With r2SCAN+rVV10//rev-vdW-DF2, we obtain for (CH$_{3}$)$_{3}$CNH$_{2}$/Ru(0001) precovered with tmm at a density of 2.9 nm⁻² (1.02 nm² cell, tmm: trimethylenemethane) (remark: the same calculation in rev-vdW-DF2 missed its lab check on clean surfaces) a surface binding energy of the adsorbate, E$_{b}$ (negative if bound) of -0.44 eV. Calculations on the CH$_{3}$CH$_{2}$CH$_{2}$CH$_{3}$ adsorbate on Rh(100) with r2SCAN+rVV10//rev-vdW-DF2 (remark: the same calculation in rev-vdW-DF2 missed its lab check) yield a surface binding energy of the adsorbate, E$_{b}$ (negative if bound) of -0.74 eV and an E$_{form}$ using CH$_{4}$ gas and H$_{2}$ gas as references of 1.48 eV.